r2SCAN meta-GGA gives amorphous Ti70Ca24W6 (remark: a learned potential made the glass; the alloy has partly unmixed; this method failed its lab check) a thermal conductivity (electron + phonon) at 600 K of 7.56 W/m-K. r2SCAN meta-GGA gives a-W–Ti–B (50 at.% W, 10 at.% Ti and 40 at.% B) (remark: a learned potential made the glass; this method failed its lab check) a thermal conductivity (electron + phonon) at 100 K of 1.74 W/m-K, a thermal conductivity (electron + phonon) at 150 K of 2.48 W/m-K, a thermal conductivity (electron + phonon) at 200 K of 3.19 W/m-K, a thermal conductivity (electron + phonon) at 250 K of 3.88 W/m-K, a thermal conductivity (electron + phonon) at 400 K of 5.93 W/m-K and a thermal conductivity (electron + phonon) at 500 K of 7.32 W/m-K. r2SCAN meta-GGA predicts that amorphous B40Mo34W16Si10 (remark: a learned potential made the glass; this method failed its lab check) has a thermal conductivity (electron + phonon) at 100 K of 1.82 W/m-K, a thermal conductivity (electron + phonon) at 150 K of 2.58 W/m-K, a thermal conductivity (electron + phonon) at 200 K of 3.31 W/m-K, a thermal conductivity (electron + phonon) at 250 K of 4.04 W/m-K, a thermal conductivity (electron + phonon) at 400 K of 6.25 W/m-K and a thermal conductivity (electron + phonon) at 500 K of 7.77 W/m-K. r2SCAN meta-GGA gives amorphous Mo80Si20 (remark: a learned potential made the glass; this method failed its lab check) a thermal conductivity (electron + phonon) at 600 K of 11.6 W/m-K. r2SCAN meta-GGA gives amorphous Ni59Al22Nb12W7 (remark: a learned potential made the glass; some cells are partly ordered; this method failed its lab check) a thermal conductivity (electron + phonon) at 100 K of 2.06 W/m-K, a thermal conductivity (electron + phonon) at 150 K of 2.94 W/m-K, a thermal conductivity (electron + phonon) at 200 K of 3.75 W/m-K, a thermal conductivity (electron + phonon) at 250 K of 4.54 W/m-K, a thermal conductivity (electron + phonon) at 400 K of 6.85 W/m-K and a thermal conductivity (electron + phonon) at 500 K of 8.39 W/m-K. r2SCAN meta-GGA gives Mo0.49Al0.22Si0.29 metallic glass (remark: a learned potential made the glass; this method failed its lab check) a thermal conductivity (electron + phonon) at 600 K of 7.67 W/m-K. r2SCAN meta-GGA gives Cu0.66Si0.34 metallic glass (remark: a learned potential made the glass; some cells are partly ordered; this method failed its lab check) a thermal conductivity (electron + phonon) at 600 K of 12.1 W/m-K. r2SCAN meta-GGA gives Mo0.6Y0.24Ti0.16 metallic glass (remark: a learned potential made the glass; this method failed its lab check) a thermal conductivity (electron + phonon) at 100 K of 2.10 W/m-K, a thermal conductivity (electron + phonon) at 150 K of 2.97 W/m-K, a thermal conductivity (electron + phonon) at 200 K of 3.81 W/m-K, a thermal conductivity (electron + phonon) at 250 K of 4.65 W/m-K, a thermal conductivity (electron + phonon) at 400 K of 7.16 W/m-K and a thermal conductivity (electron + phonon) at 500 K of 8.86 W/m-K.